Computed values

digallium pentatelluride (space group I4/m, tetragonal) was studied in HSE06+D3, where its magnetic moment equals 0.00 Bohr magnetons per atom.

Within r²SCAN, VOsSb3 (space group P-4c2, tetragonal) is found to have a density of 10.07 g cm⁻³ and an energy of cohesion of 3.96 eV/atom.

NaPrSnSe3 (space group C2, monoclinic) was studied in r²SCAN+rVV10, where its mean atomic volume equals 27.4 Å³ per atom.

Within Boltzmann equation in r²SCAN, Mg2CdAs2 (space group I41/acd, tetragonal) (temperature: 600) is found to have a mean phonon Γ/ω at 600 K (r2SCAN BTE) of 6.72 %.

TiNb2B4 (space group Immm) was studied in r²SCAN, where its electrical resistivity of a square nanowire 8 nm wide at 300 K (r2SCAN) equals 25.5 micro-ohm cm.

Within r²SCAN+rVV10, Na3Cu3SeS2 (space group Pmmn, orthorhombic) is found to have a rigidity modulus of 28 GPa and a Young's modulus of 72 GPa.

Within r²SCAN, LaGaN2 (space group I-42d, tetragonal) is found to have a magnetic moment of 0.00 Bohr magnetons per atom.

Within r²SCAN+rVV10, Cd2Al2Te5 (space group C2) is found to have a B_0 of 32 GPa.

Within r²SCAN+U, V2Mo2O11 (space group R-3m, rhombohedral) is found to have a mean atomic volume of 14.2 Å³ per atom.

Within r²SCAN+rVV10, antimony arsenide (space group Pnma, orthorhombic) is found to have a formation energy per atom of 0.01 eV/atom.

ThCu2P2 (space group P-3m1, trigonal) was studied in LAK, where its calculated E_g (direct) equals 0.95 eV and its calculated SOC-corrected band gap equals 0.57 eV.

GaP (space group P42/mnm) was studied in r²SCAN, where its formation energy per atom equals -0.43 eV/atom. Measurements on GaP (zincblende, F-43m) find a formation enthalpy of -102.5 kJ/mol (300 K).